Q: What does PBE+U give for a (100)-oriented surface of sodium cuprate(III) [C2/m] (film thickness 5.7 Å)?
A: The calculated VBM–CBM gap is 0.82 eV.

Q: What does rVV10 give for w-aluminium nitride?
A: The calculated VBM–CBM gap is 4.22 eV.
Measurements on it find a band gap of 6.2 eV (wurtzite, 298 K).

Task: estimate the PBE+D3(BJ) result for Sn₁₄GeC [F4̄3m].
Answer: calculated VBM–CBM gap 0.00 eV

Task: estimate the revPBE result for α-dirhodium trioxide(0001) surface (film thickness 7.0 Å).
Answer: calculated VBM–CBM gap 0.33 eV
In experiments on bulk Rh2O3 (corundum, R-3c), the optical gap is 1.22 eV (298 K, indirect, reflectance).